Computed values

formula  symmetry  case  theory  surface energy [J m-2]
CoNiCu intermetallic  I4mm  (110) surface plane, film thickness 7.0 Å  EAM (force field)  1.81